- isolated Sr⁰–Zr⁰ atom pair, state: lowest found, energy reference: free atoms: scalar-relativistic MP2 (remark: not checked against measurements; less sure, as one determinant describes the pair poorly) interaction energy at a separation of 2.4 Å 1.320 eV, interaction energy at a separation of 2.6 Å 0.547 eV
- second transition state in the aqueous cleavage of the Si-O bond of SiF3-OB(OH)2 (a cluster model of borosilicate glass) by water (helped by H3PO4), 3 further explicit waters, etchant at 1 mol/L, associative path; at this point: H transfer: ωB97M-V/SMD//B3LYP-D4 Wiberg bond index (WBI) for the Si-O bond to the departing group 0.66, central Si atomic charge (IAO) 2.03 e, IAO charge q(O) of the leaving atom -0.88 e
- W (Im-3m), Mg on W's site: GGA-PBEsol (remark: this method missed its lab check) diagonal component of the isotropic elastic dipole tensor, P11 = P22 = P33 (positive for lattice expansion) 0.7 eV
- vacancy-compensated antipolar Pbca-ZrO₂ (6.25 cation% Y, 6.25 cation% Ga, 3.12% of O sites vacant), fully relaxed, single Zr₂₈Y₂Ga₂O₆₂ SQS: r2SCAN+rVV10 (remark: not checked against measurements) short lattice constant of the pseudocubic cell 5.063 Å, second-longest pseudocubic lattice parameter 5.111 Å, longest cell edge in the pseudocubic setting 5.209 Å
- sphalerite-type AlN with Ca and Zr occupying 4.17% and 4.17% of the cation sublattice, respectively, fully relaxed, single Al₄₄Ca₂Zr₂N₄₈ SQS: HSE06 on r2SCAN+rVV10 geometries (remark: this method missed its lab check) theoretical band gap (counting any defect levels) 3.17 eV
- Mn segregated at the Σ9 (221)[1-10] symmetric tilt grain boundary in fcc Ir, Γ = 1/0.89 atoms/nm²: r²SCAN (remark: this method missed its lab check) solute binding energy at the most stable site relative to a substitutional site in bulk Ir, negative if bound -0.15 eV
- organosilicate glass (SiCOH) with 25% of its bridges as Si-CH₂-Si (Si₃₂C₁₆O₄₈H₃₂ model), one HF molecule, at the saddle point of the bottleneck found in one amorphous cell, encircled by 7 Si, 1 C and 6 O atoms, centered 2 Å from the closest unperturbed network atom, H and O making the closest contact at 1.45 Å: r2SCAN+rVV10 (remark: the glass is a bond-switching model) net charge of the molecule from Bader analysis -0.07 e, molecular bond length 0.964 Å, maximum atomic displacement of the glass 0.65 Å, strain energy E_strain of the host glass 0.38 eV
- the gas-phase dissociative electron attachment e⁻ + PHCl2 → PCl2⁻ + H: PBE0-D3(BJ)//ωB97X-D3(BJ) (remark: not checked against measurements) minimum energy thermochemically required for the reaction at 0 K 1.42 eV
- reaction dmpd* + O* → CH3C(CH)CHC(CH2)CH3* + OH* on Ru(0001), dmpd: 2,4-dimethylpentadienyl: harmonic transition-state theory on rev-vdW-DF2 (remark: this method missed its lab check on barriers) log10 of the site-normalized forward rate constant in s⁻¹ at unit coverages, 200 °C -1.0, log10 of the site-normalized forward rate constant in s⁻¹ at unit coverages, 300 °C 1.5, log10 of the site-normalized forward rate constant in s⁻¹ at unit coverages, 400 °C 3.2, log10(k_rev/s⁻¹) at 300 °C, per site at unit coverages 3.9
- a-Si₃N₄ with 4.3 NH₂/nm² and 4.3 NH/nm², reaction N-H* + HfCpCl3 → N-HfCl3* + CpH (HfCpCl3 = trichloro(cyclopentadienyl)hafnium), 1.16 nm² surface unit cell, gas-phase pressure of 10 Pa: transition-state theory on r2SCAN+rVV10 (remark: this method missed its lab check on sticking probabilities; its edge-sharing tetrahedra may be unusually reactive; one patch of a glass that a learned potential made; the slab has a lower form; with estimated vibrations) log10(r_net / s⁻¹) per site at 150 °C, competing reactions neglected -7.7, log10(r_net / s⁻¹) per site at 250 °C, competing reactions neglected -6.5, log10(r_net / s⁻¹) per site at 350 °C, competing reactions neglected -6.0, log10(r_net / s⁻¹) per site at 450 °C, competing reactions neglected -5.7
- amorphous InGa₃Zn₂O₈ with an amorphous Al₂O₃ overlayer, O atom (bonded to 2 Ga at 1.85 to 1.89 Å and 1 Zn at 2.07 Å; 1.0 Å into the amorphous InGa3Zn2O8 from the interface) in a stack: PBEsol ΔSCF on HSE06 geometries (remark: atoms' shifts narrowly missed their lab check; one small model of the interface) O 1s chemical shift from the average binding energy in the bulk-like region of the amorphous InGa₃Zn₂O₈ -0.17 eV, initial-state O 1s core-level shift with respect to the average line position inside the a-InGa₃Zn₂O₈ -0.29 eV, O 1s binding-energy shift due to final-state effects (reference: average line inside the amorphous InGa₃Zn₂O₈ film) 0.12 eV
- HfO₂ in the polar orthorhombic Pca2_1 structure with W replacing 12.5% of the cations and 6.25% of the cation sites left empty for charge compensation, stress-free, one Hf₂₆W₄O₆₄ SQS, monodomain, 1 = long axis, 3 = polarization direction with fluorite as the nonpolar reference: r²SCAN (remark: not checked against measurements) C44 64 GPa, C55 36 GPa, C66 87 GPa